{"formula": "reaction Al(N(CH3)2)(Cp)* → Al(N(CH3)2)* + (Cp)* on Al-terminated Al3Ti(110)", "xc": "rev-vdW-DF2", "remark": "this method missed its lab check; the saddle has no imaginary mode on a rigid slab", "activation energy from the adsorbed reactant [eV]": 0.94}
{"formula": "cleavage of fluorine from surface-bound AlClF, with AlCl and F both staying adsorbed, on RuAl(100) terminated by aluminum", "xc": "RPBE//rev-vdW-DF2", "activation energy from the adsorbed reactant [eV]": 0.56}
{"formula": "CH3CHCH2N(CH3)CH3(a) → CH3CHCHN(CH3)CH3(a) + H(a) on the Al-terminated (001) face of θ-CuAl2", "xc": "r2SCAN+rVV10//rev-vdW-DF2", "remark": "the same calculation in rev-vdW-DF2 missed its lab check", "activation energy from the adsorbed reactant [eV]": 1.50}
{"formula": "*HCN → *CH + *N on CN*-precovered Rh(111), 2.0 CN* nm⁻²", "case": "1.01 nm² cell", "xc": "r2SCAN+rVV10//rev-vdW-DF2", "remark": "the same calculation in rev-vdW-DF2 missed its lab check on clean surfaces' barriers; the slab's lower magnetic state isn't used", "activation energy from the adsorbed reactant [eV]": 0.87, "reverse reaction barrier with respect to separately adsorbed products [eV]": 1.69, "change in apparent activation energy relative to the clean surface, both measured from the gas phase [eV]": 0.08}
{"formula": "dissociation of adsorbed CHNH into adsorbed CH and NH on the Si-terminated (112) surface of tetragonal WSi2", "xc": "optB88-vdW//rev-vdW-DF2", "remark": "the same calculation in rev-vdW-DF2 missed its lab check; the surface itself rearranges", "activation energy from the adsorbed reactant [eV]": 0.85}
{"formula": "cleavage of hydrogen from surface-bound PH2, with PH and H both staying adsorbed, on NiSi2(111) terminated by silicon", "xc": "RPBE//rev-vdW-DF2", "activation energy from the adsorbed reactant [eV]": 0.88}
{"formula": "bond cleavage in MoO(NH2)(OH)* yielding MoO(NH)(OH)* and H* on the Mo/N-terminated (001) facet of β-phase Mo2N", "xc": "optB88-vdW//rev-vdW-DF2", "remark": "the same calculation in rev-vdW-DF2 missed its lab check; the program warned about an electronic state", "activation energy from the adsorbed reactant [eV]": 1.44}
{"formula": "CHNC(CH3)NC* → CNC(CH3)NC* + H* on Ru(10-15)", "xc": "optB88-vdW//rev-vdW-DF2", "remark": "the same calculation in rev-vdW-DF2 missed its lab check", "activation energy from the adsorbed reactant [eV]": 0.47}
{"formula": "*CHCHCHCHC → *CHCHCHC + *CH on the Si-terminated (111) facet of C54-TiSi2", "xc": "rev-vdW-DF2", "remark": "this method missed its lab check; the surface itself rearranges", "activation energy from the adsorbed reactant [eV]": 1.22}
{"formula": "dissociation step *BHN(CH3)2 → *N(CH3)2 + *BH on the (110) facet of Mo", "xc": "r2SCAN+rVV10//rev-vdW-DF2", "remark": "the same calculation in rev-vdW-DF2 missed its lab check", "activation energy from the adsorbed reactant [eV]": 1.40}
{"formula": "reaction Ni(EtCp)2* → Ni(cyclo[C(CHCH3)CHCHCHCH])(EtCp)* + H* on Ni(111)", "xc": "rev-vdW-DF2", "remark": "this method missed its lab check", "activation energy from the adsorbed reactant [eV]": 0.45, "transition-state energy relative to the gas-phase reactant [eV]": -1.56}
{"formula": "surface dissociation step CH3OH* + * → CH2OH* + H* on Co/Si-terminated CoSi2(110)", "xc": "r2SCAN+rVV10//rev-vdW-DF2", "remark": "the same calculation in rev-vdW-DF2 missed its lab check", "activation energy from the adsorbed reactant [eV]": 1.10, "transition-state energy relative to the gas-phase reactant [eV]": 0.32}
{"formula": "the reaction Ti(N(CH3)2)3(Cp)* → Ti(CH3NCH2)(N(CH3)2)2(Cp)* + H* on Si-terminated TiSi(210) (axes b < c < a)", "xc": "optB88-vdW//rev-vdW-DF2", "remark": "the same calculation in rev-vdW-DF2 missed its lab check", "activation energy from the adsorbed reactant [eV]": 0.84, "transition-state energy relative to the gas-phase reactant [eV]": -0.50}
{"formula": "the reaction C2H4* → 2 CH2* on Co(0001)", "xc": "optB88-vdW//rev-vdW-DF2", "remark": "the same calculation in rev-vdW-DF2 missed its lab check", "activation energy from the adsorbed reactant [eV]": 1.00, "transition-state energy relative to the gas-phase reactant [eV]": -0.04}
{"formula": "the reaction SiHCl* → SiCl* + H* on Ir(111)", "xc": "optB88-vdW//rev-vdW-DF2", "remark": "the same calculation in rev-vdW-DF2 missed its lab check; the saddle is mainly another motion than the bond's breaking", "activation energy from the adsorbed reactant [eV]": 0.18}
{"formula": "the reaction Ti(NH2)I4* → Ti(NH)I4* + H* on N/Ti-terminated TiN(100)", "xc": "optB88-vdW//rev-vdW-DF2", "remark": "the same calculation in rev-vdW-DF2 missed its lab check", "activation energy from the adsorbed reactant [eV]": 1.26}
{"formula": "cleavage of nitrogen from surface-bound CH3C(CH2)(CH3)N, with CH3C(CH2)CH3 and N both staying adsorbed, on TaSi2(10-12) terminated by silicon", "xc": "RPBE//rev-vdW-DF2", "remark": "the surface itself rearranges; the barrier may be far too high, as the path may not begin at the reactant's lowest pose", "activation energy from the adsorbed reactant [eV]": 0.68}
{"formula": "reaction Al(acac)* → Al* + acac* on Al/Ir-terminated IrAl(110)", "case": "acac: acetylacetonate", "xc": "rev-vdW-DF2", "remark": "this method missed its lab check", "activation energy from the adsorbed reactant [eV]": 2.46}
{"formula": "H2* dissociation into 2 H* on the Ni/Si-terminated NiSi(111) surface", "xc": "RPBE//rev-vdW-DF2", "activation energy from the adsorbed reactant [eV]": 0.28, "transition-state energy relative to the gas-phase reactant [eV]": 0.29}
{"formula": "the reaction SiH2OCH(CH2N(CH3)2)(CH3)* → dmap* + SiH2* on Ni-terminated δ-Ni2Si(100) (axes b < a < c)", "case": "dmap: 1-dimethylamino-2-propoxide", "xc": "RPBE//rev-vdW-DF2", "remark": "a much lower path may exist", "activation energy from the adsorbed reactant [eV]": 1.27}
{"formula": "reaction cyclo[C(CH3)(Si)CHCHCHCH]* → (MeCp)* + Si* on Si-terminated PtSi(011) (axes b < a < c)", "xc": "optB88-vdW//rev-vdW-DF2", "remark": "the same calculation in rev-vdW-DF2 missed its lab check", "activation energy from the adsorbed reactant [eV]": 0.62}
{"formula": "reaction Al(CH3CH(CH2)CH3)2(CH3)* → Al(CH3CH(CH2)CH3)(CH3)* + CH3CH(CH2)CH3* on Al-terminated γ-TiAl(110)", "xc": "rev-vdW-DF2", "remark": "this method missed its lab check", "activation energy from the adsorbed reactant [eV]": 0.13, "transition-state energy relative to the gas-phase reactant [eV]": -1.08}
{"formula": "reaction Hf(CH3NCH2)(N(CH3)2)* → Hf(N(CH3)2)* + CH3NCH2* on Hf/N-terminated HfN(100)", "xc": "r2SCAN+rVV10//rev-vdW-DF2", "remark": "the same calculation in rev-vdW-DF2 missed its lab check; the program warned about an electronic state; the saddle has no imaginary mode on a rigid slab", "activation energy from the adsorbed reactant [eV]": 1.81}
{"formula": "the reaction AlH2(N(CH3)2)* → AlH2* + N(CH3)2* on W(110)", "xc": "r2SCAN+rVV10//rev-vdW-DF2", "remark": "the same calculation in rev-vdW-DF2 missed its lab check", "activation energy from the adsorbed reactant [eV]": 0.58, "transition-state energy relative to the gas-phase reactant [eV]": -3.39}